First-principles data

Q: What does HSE06+D3 give for IrPS3Se (C2/m)?
A: The mean interlayer d-spacing is 6.031 Å.

Task: estimate the r2SCAN result for the (110) surface of half-Heusler ScNiBi (F-43m) (4.4 Å film).
Answer: average nearest-neighbor distance ⟨dNN⟩ 2.448 Å, slab thickness between the outermost nuclei 2.711 Å and minimum interatomic distance 2.313 Å

Q: What does SOGGA11 give for SrGa2O4 (Fd-3m)?
A: The heat of formation is -1.62 eV/atom.

Task: estimate the PBEsol result for Br substituting for S (site 1 of 2) in Pb5S3Se2 (C2/m) (1 in 9).
Answer: substitutional energy -0.06 eV